Simulation summary

r2SCAN+U predicts that Mg2CrO4 (C2/c) has an other spins edge below the valence band top of 0.91 eV and an other spins edge above the conduction band bottom of 1.62 eV.
DFT-r2SCAN gives NaLiCe2S4 (Imma, No. 74) an other spins edge below the valence band top of 2.15 eV and an other spins edge above the conduction band bottom of 0.21 eV.
r2SCAN+rVV10 gives K2NpSbSe4 (P2/m) an other spins edge below the valence band top of 1.25 eV and an other spins edge above the conduction band bottom of 0.02 eV.
r2SCAN+U predicts that CaInUCl6 (P-31c, No. 163) has an other spins edge below the valence band top of 1.67 eV and an other spins edge above the conduction band bottom of 0.28 eV.
r2SCAN+U gives Ag3CrF6 (R-3c) an other spins edge below the valence band top of 0.23 eV and an other spins edge above the conduction band bottom of 0.05 eV.
r2SCAN+rVV10 gives K4CeAc3S8 (R-3m, No. 166) an other spins edge below the valence band top of 1.95 eV and an other spins edge above the conduction band bottom of 0.11 eV.
r2SCAN+rVV10 predicts that KGaPaBr6 (P-31c) has an other spins edge below the valence band top of 1.41 eV and an other spins edge above the conduction band bottom of 0.40 eV.
r2SCAN+U gives Cs4Np3Si4O17 (C2/m) an other spins edge below the valence band top of 0.41 eV and an other spins edge above the conduction band bottom of 1.41 eV.
r2SCAN+U predicts that BaCu(CO3)F2 (P63/m, No. 176) has an other spins edge below the valence band top of 0.27 eV and an other spins edge above the conduction band bottom of 3.45 eV.
r2SCAN+U gives MnMoF6 (R-3) an other spins edge below the valence band top of 0.03 eV and an other spins edge above the conduction band bottom of 1.13 eV.
DFT-r2SCAN gives Na3Ce2NpS6 (C2/m) an other spins edge below the valence band top of 2.19 eV and an other spins edge above the conduction band bottom of 0.33 eV.
r2SCAN+U gives MgNi4CoO8 (P-1, No. 2) an other spins edge below the valence band top of 0.12 eV and an other spins edge above the conduction band bottom of 0.17 eV.
r2SCAN+U predicts that LaY3Ti4O12 (Pm, No. 6) has an other spins edge below the valence band top of 3.09 eV and an other spins edge above the conduction band bottom of 0.46 eV.
r2SCAN+U predicts that Fr2LiCr3F12 (R-3m, No. 166) has an other spins edge below the valence band top of 1.89 eV and an other spins edge above the conduction band bottom of 1.01 eV.
DFT-r2SCAN predicts that Pb2GdAl3O8 (Pn-3m, No. 224) has an other spins edge below the valence band top of 0.06 eV and an other spins edge above the conduction band bottom of 0.03 eV.
r2SCAN+U gives Ag4NiF6 (P4/mnc) an other spins edge below the valence band top of 0.02 eV and an other spins edge above the conduction band bottom of 0.02 eV.
DFT-r2SCAN predicts that Sr4IrO6 (R-3c, No. 167) has an other spins edge below the valence band top of 0.22 eV and an other spins edge above the conduction band bottom of 2.57 eV.
r2SCAN+rVV10 predicts that AgVICl6 (P1, No. 1) has an other spins edge below the valence band top of 0.22 eV and an other spins edge above the conduction band bottom of 0.73 eV.
r2SCAN+rVV10 predicts that C10H12N2NiO6S2 (P-1, No. 2) has an other spins edge below the valence band top of 0.15 eV and an other spins edge above the conduction band bottom of 0.02 eV.
DFT-r2SCAN gives Cu6OF11 (P1, No. 1) an other spins edge below the valence band top of 0.08 eV and an other spins edge above the conduction band bottom of 0.68 eV.
r2SCAN+rVV10 predicts that Rb2PaNp2Se6 (C2/m, No. 12) has an other spins edge below the valence band top of 1.99 eV and an other spins edge above the conduction band bottom of 0.45 eV.
r2SCAN+U predicts that KTlPuCl6 (Cc) has an other spins edge below the valence band top of 0.22 eV and an other spins edge above the conduction band bottom of 1.07 eV.
r2SCAN+U+rVV10 gives CuUCl6 (C2/m, No. 12) an other spins edge below the valence band top of 0.08 eV and an other spins edge above the conduction band bottom of 0.33 eV.
r2SCAN+U predicts that Cu3MgMn4O12 (Im-3) has an other spins edge below the valence band top of 0.43 eV and an other spins edge above the conduction band bottom of 1.31 eV.